## Lu$_{2}$Cu$_{2}$SrPbS$_{6}$ (Amm2, no. 38), -1.5% uniaxial deformation along [100]
DFT-r2SCAN results
volume: 20.8 Å³ per atom